Simulation summary

optPBE-vdW run on Al₄CuCo₂ (No. 166) finished: volume = 13.4 Å³ per atom
PET-OMat-S (machine-learned potential) run on PbNa₂SiSe₄ (No. 121) finished: volume = 28.0 Å³ per atom
SevenNet-l3i5 (machine-learned potential) run on In₂Cu₄Au₃ (No. 12) finished: volume = 16.2 Å³ per atom
PET-OMat-S (machine-learned potential) run on ordered Cs₀.₅Rb₀.₅VN₂ (No. 216), biaxial ε∥ = -1.2%, (001) plane finished: volume = 18.1 Å³ per atom
r²SCAN run on AuCd2AlTe4 (I-42m) finished: volume = 32.4 Å³ per atom
HSE06 run on AuMgB₄ (No. 191) finished: volume = 9.9 Å³ per atom
r²SCAN run on NiHfSi₃ (No. 10) finished: volume = 14.7 Å³ per atom
r2SCAN+rVV10 run on Ni₆Ti₇ (No. 166), biaxial ε∥ = +0.75%, (0001) plane finished: volume = 13.5 Å³ per atom